Calculated properties

Q: What does ωB97M-V/SMD//B3LYP-D4 give for HF2⁻-induced Si–O bond scission in Si(CH3)3–OSiH3 (low-k OSG cluster model) in aqueous solution (adduct-free direct alternative to the lowest reaction path identified, at 1 M etchant with 3 more explicit waters) (remark: this method missed its lab check)?
A: The ΔG‡ at 25 °C (maximum rise in G from the reactants or any prior minimum) is 86.4 kJ mol⁻¹.

Q: What does r2SCAN ΔSCF on r2SCAN+rVV10 geometries give for a Br atom (bonded to Hf; accepting an H bond from O; one of 3 alike) of intact adsorbed HfBr4 on a-HfO2 (6.7 OH/nm²) (adsorbed at a surface density of 0.84 × 10¹⁴ per cm²) (remark: not checked against measurements; one small patch, and a learned potential made the glass)?
A: The Br 3d5/2 core-level shift (CLS) from the line of Br bound to Hf in gas-phase HfBr4 is -2.96 eV, the initial-state contribution to the Br 3d5/2 core-level shift relative to Br bonded to Hf in gas-phase HfBr4 is -1.99 eV and the final-state term of ΔBE(Br 3d5/2) vs. gas-phase HfBr4 (reference Br bonded to Hf) is -0.97 eV.

Task: estimate the RPBE ΔSCF on r2SCAN+rVV10 geometries result for an N atom (in C2H6N; bonded to 2 C, and to 2 Ru of the surface) of the adsorbed product of the step SiMe3(NMe2) → SiMe3* + NMe2* on Ru(0001) with one hcp-bound O atom per four top-layer Ru atoms (2×2 periodicity) (adsorbed at a surface density of 0.99 × 10¹⁴ per cm²) (remark: not checked against measurements; the product may have lower forms).
Answer: N 1s binding energy plus the adsorbate-free surface's work function, minus the 1s binding energy of N bonded to 2 C and one Si in gas-phase Me3SiNMe2 -0.20 eV

Q: What does HSE06 hybrid DFT give for an As dopant on a Si site next to a B dopant on a Si site in low quartz (silicon dioxide) (charge +1, spin 1/2, about C1 symmetry, nucleus: O with 1 B at 1.45 Å and 1 Si at 1.65 Å, 2.2 Å from the atom with the most spin) (remark: HSE06, which gave the structure, may spread the hole too far)?
A: The p-orbital spin population in the atom's PAW sphere is 0.328 electrons.